formula; system; functional; remark; result
interstitial hydrogen near the Si3N4/Si(001) heterointerface; 4.3 Å into the amorphous Si3N4 from interface 2, bonded to 1 N at charge +1, bonded to 1 Si at charge -1; HSE06; "one site in one model; this method missed its lab check"; effective electron correlation energy, U_eff, of the defect in charge state 0 -3.46 eV
O vacancy close to the Si(001)/HfO2 interface; 2.7 Å into the amorphous HfO2 from interface 1, the upper (001) face of Si against HfO2, at a site bonded to 3 Hf; HISS; "one site in one model; a nearby site is lower; a lower state of another sort isn't counted; not converged with the cell's size; a lower structure may be missing; the same calculation in HSE06 missed its lab check"; effective electron correlation energy, U_eff, of the defect in charge state +1 -0.30 eV